formula & symmetry & system & method & remark & work function Φ [eV] \\
\hline
trigonal MgInVCl$_{6}$ (11$\bar{2}$0) & #149 & slab thickness = 9.5 Å & PBEsol & - & 5.45 \\
tetragonal TaNb$_{2}$O$_{6}$ (001) & #136 & slab thickness = 17.5 Å & HSE06 & - & 3.08 \\
Ti2Pd3 & Cmcm & (010) surface, 9.4 Å film & r2SCAN & doubtful & 4.39 \\
monoclinic Y$_{8}$IrZn$_{2}$ (110) & #12 & slab thickness = 4.8 Å & r2SCAN & - & 2.88 \\
MnAu$_{2}$Zn & - & (110)-oriented film, thickness ~9 Å, Pd replacing the outermost Au atoms & r2SCAN & - & 4.51 \\
orthorhombic Pb$_{3}$S$_{2}$Se (100) & #71 & slab thickness = 10.5 Å & LDA & - & 4.63 \\
HfMoSn2Se8 & C2/m & sheet, 2 layers & r2SCAN & not the ground state & 6.00 \\
monoclinic Sr$_{2}$AuIn$_{3}$ (010) & #8 & slab thickness = 4.9 Å & r2SCAN+SOC & - & 3.32 \\
cubic TaWCr$_{2}$ (110) & #225 & slab thickness = 8.6 Å & HSE03+SOC & - & 4.88 \\
rhombohedral K$_{5}$LiSb$_{2}$ (10$\bar{1}$0) & #166 & slab thickness = 8.6 Å & HISS & - & 2.55 \\
CaAuZn$_{2}$ & - & (010)-oriented film, film thickness ~10 Å, plane indexed on the ordered lattice, Li replacing the outermost Ca atoms & WC & - & 3.05 \\
SbGaSe$_{2}$Te & - & bromine substitutional on selenium (2-fold site) in a sheet, 1 of 8 replaced & HSE06 & doubtful & 5.07 \\
WIr & - & (110)-oriented film, thickness ~8 Å, Rh replacing the outermost Ir atoms & TASK & - & 3.71 \\
monoclinic Ba$_{4}$Sr$_{2}$Ca$_{3}$ (010) & #12 & slab thickness = 9.3 Å & vdW-DF2 & - & 1.08 \\
tetragonal Ti$_{3}$RuZn$_{2}$ (110) & #123 & slab thickness = 10.9 Å & PBEsol & - & 4.44 \\
tetragonal TaNb$_{2}$C$_{3}$ (100) & #129 & slab thickness = 7.9 Å & optB88-vdW & - & 4.16 \\